Computed values

## GeSb2Se4, 2D form
DFT-r2SCAN results
remark: doubtful
electron affinity: 4.66 eV

## W (tungsten) (Im-3m)
DFT-PBEsol results
density of states within about 0.2 eV of the Fermi level: 0.454 states/eV per atom
mean Fermi velocity: 8.181 10⁵ m/s

## ordered Cd0.5Zn0.5Cl2 (C2/m), 2D form, 1 ML
DFT-PBEsol results
calculated band gap: 4.00 eV

## GeSi2 (P-3m1), neutral Si self-interstitial, calculated in a cell of 24 atoms
DFT-PBEsol results
largest shift of a host atom: 2.404 Å

## MoW2S3Se3 (Cm), 2D form, 2 layers thick
HSE06@PBE results
remark: doubtful
electron affinity: 3.28 eV

## (100) ordered W0.5Mo1.5N surface (Imm2), 6.3 Å thick film
DFT-PBEsol results
remark: doubtful: it includes the strain energy of another functional's geometry
surface energy: 2.45 J/m²

## yttrium scandium boride (YScB4) (Immm)
DFT-r2SCAN results
remark: doubtful: it includes the strain energy of another functional's geometry
formation energy: -0.73 eV per atom

## (100) monoclinic sodium nickel oxide surface, 5.0 Å thick film
DFT-r2SCAN results
electron affinity: 6.08 eV

## ZrWN2 (P-6m2), (11-20) surface, 5.5 Å film
r2SCAN+rVV10 results
remark: doubtful: it includes the strain energy of another functional's geometry
surface energy: 1.01 J/m²

## (001) α-CrSr2O4 surface, 12.7 Å thick film
DFT-PBEsol results
density of states within about 0.2 eV of the Fermi level: 0.419 states/eV per atom
spin polarisation near the Fermi level: 95.91 %
largest spin moment on one atom: 1.764 μB

## In3P2Sb (P3m1)
PET-MAD-S 1.6 (machine-learned potential) results
shear modulus (Hill average): 25.60 GPa
Young's modulus (Hill average): 66.57 GPa
elastic constant C11: 92.38 GPa
elastic constant C12: 37.79 GPa
elastic constant C13: 33.45 GPa
elastic constant C33: 106.8 GPa

## 2H-tantalum disulfide, 2D form, 4 layers thick
r2SCAN+D3(BJ) results
density of states within about 0.2 eV of the Fermi level: 0.759 states/eV per atom

## ordered K0.5Na0.5I (R-3m)
DFT-PBEsol results
electron effective mass: 0.29 electron masses

## Ti3CN2 (I4/mmm)
PET-MAD-S 1.6 (machine-learned potential) results
formation energy: -1.71 eV per atom

## LaSi (lanthanum monosilicide) (Cmcm), Zr incorporated on the La sublattice (15-fold site), Zr doping level: 12.5%
DFT-PBE results
lattice constant a: 4.438 Å
lattice constant b: 13.49 Å
lattice constant c: 6.571 Å
mean distance from the doped site to its 15 nearest neighbours: 3.372 Å
change in volume per atom: -4.012 %

## (100) intermetallic Ag2PdSn surface (Pmmn), 9.2 Å thick film
DFT-PBE results
remark: doubtful: it includes the strain energy of another functional's geometry
surface energy: 0.57 J/m²

## Ge4H, 2D form, outermost H replaced by F
PBE+D3(BJ) results
work function: 7.12 eV

## HfZrGe2O8 (P422)
r2SCAN+rVV10 results
remark: doubtful
electron effective mass: 1.50 electron masses

## ilmenite cadmium titanate (R-3), N incorporated on the O sublattice, N doping level: 16.7%
DFT-PBE results
net spin moment of the cell: 1 μB
largest spin moment on one atom: 0.251 μB

## Hf4C3N (Pm-3m)
DFT-r2SCAN results
density of states within about 0.4 eV of the Fermi level: 0.159 states/eV per atom

## Ge3HfSi2N8 (C2)
DFT-PBE results
remark: doubtful: it includes the strain energy of another functional's geometry
energy of mixing from Ge3Si3N8 and Ge3Hf3N8 in the C2 structure: 34.96 meV/atom

## CaPd2As2, (100) film, about 9 Å thick (on the ordered crystal's own axes), with Si for the outermost As
DFT-r2SCAN results
work function: 4.10 eV

## KMnFeAs2 (Cmme)
PET-OMat-S (machine-learned potential) results
bulk modulus: 26 GPa

## BaSrTi2O6 (Amm2), neutral O vacancy (site 2 of 4), 30-atom cell, from the pure elements
optB88-vdW results
remark: doubtful: it includes the strain energy of another functional's geometry
formation energy: 6.13 eV

## scandium tantalum boride (ScTaB4) (Pmmm), neutral Sc antisite on the Ta site, -1.5% biaxial strain in the (001) plane ({10-10} of the parent hexagonal lattice), 24-atom supercell, relative to the pure elements
DFT-PBEsol results
remark: doubtful: it includes the strain energy of another functional's geometry
formation energy: -0.08 eV

## Ti2CO2 (I-4m2), 2D form, 2 layers thick
PBE+D3(BJ) results
electron effective mass: 0.48 electron masses

## AgPd2AuSn2 (P-3m1), (10-10) surface, 16.1 Å film
DFT (LDA) results
remark: doubtful: the cells may differ in a second way, such as a distortion that only some of them made, so their differences needn't come from the stated change
density of states within about 0.2 eV of the Fermi level: 0.341 states/eV per atom

## PbGeBr2I2 (P2/m), 2D form, 1 ML
rVV10 results
formation energy: -0.84 eV per atom

## lutetium lanthanum telluride (LuLaTe6) (Amm2), 2D form, 1 ML
PBE+D3(BJ) results
formation energy: -0.89 eV per atom

## ordered Mg3Sb0.5As1.5 (R-3m)
DFT-PBEsol results
density of states within about 0.4 eV of the Fermi level: 0.108 states/eV per atom
shear modulus (Hill average): 29.19 GPa
Young's modulus (Hill average): 72.93 GPa
highest zone-centre vibration of the computed cell: 340.5 cm⁻¹
Poisson's ratio (Hill average): 0.249
longitudinal speed of sound in a polycrystal: 5.126 km/s

## Si2CGe (R3m)
revPBE+D3(BJ) results
density of states within about 0.2 eV of the Fermi level: 0.076 states/eV per atom

## (010) ordered W0.6Mo0.4 surface (Fmmm), 8.9 Å thick film
vdW-DF2 results
remark: doubtful: it includes the strain energy of another functional's geometry
surface energy: 2.60 J/m²